First-principles data

We ran HSE06@PBE on AlSb (+2.4% biaxial strain in the (111) plane, other dimensions held) and found that its calculated lowest direct bandgap is 1.661 eV. When unstrained AlSb (zincblende, F-43m) is measured, the smallest direct gap is 2.3 eV (0 K, at zone centre).